Simulation summary

Calculations on a 3-monolayer WSe₂ film with AbA–BcB–CaC stacking order (anion positions in capital letters, lowest atomic plane first) with r²SCAN+rVV10 (remark: not checked against measurements) yield a VBM at Γ relative to the vacuum level above of -5.171 eV, a VBM weight on layer 1 from the bottom of 16 %, a VBM weight on layer 2 from the bottom of 58 %, a VBM weight on layer 3 from the bottom of 27 %, an E_CBM at wave vector 0.53 × ΓK w.r.t. the vacuum above the top surface of -3.801 eV and a CBM weight on layer 1 from the bottom of 37 %.

With optB86b-vdW, we obtain for a 5-layer stack of MoS2 in AbA CaC AbA BcB CbC stacking (anion positions in capital letters, lowest atomic plane first) (remark: not checked against measurements) an energy of the valence band top measured from the vacuum level above of -5.547 eV and an EC − E_vac,top of -4.583 eV.

Calculations on a 4-layer stack of BN in Ab Bc Cb Ac stacking (anion positions in capital letters, lowest atomic plane first) with HSE06 on r²SCAN+rVV10 geometries (remark: not checked against measurements) yield a VBM at K relative to the vacuum level above of -6.624 eV, a VBM weight on layer 1 from the bottom of 50 %, a VBM weight on layer 2 from the bottom of 0.00 %, a VBM weight on layer 3 from the bottom of 0.00 %, a VBM weight on layer 4 from the bottom of 50 % and an energy of the conduction band bottom at M with the top-side vacuum level set to zero of -1.135 eV.